monoclinic Ga2Al2N3P (Cm) by r2SCAN meta-GGA -> crystallographic density Dx 4.284 g/cm^3, mean NN distance 1.985 Å, lattice parameter along the a axis 12.23 Å, unit cell dimension b 3.314 Å, length of lattice vector c 5.752 Å, angle between the a and c axes of the conventional cell 117.7 degrees
orthorhombic ordered Cd0.75Zn0.25Se (Amm2) by PET-OMat-S (machine-learned potential) (remark: without LO-TO splitting) -> maximum zone-center phonon frequency (no LO-TO splitting) 183 cm^-1
triclinic In2CdTeSSe2 (P1) by mTASK -> direction-averaged hole mass mh (harmonic mean) 0.435 m₀
Tl3TaS4 (I-43m) by PET-OMat-S (machine-learned potential) (remark: without LO-TO splitting) -> maximum zone-center phonon frequency (no LO-TO splitting) 411 cm^-1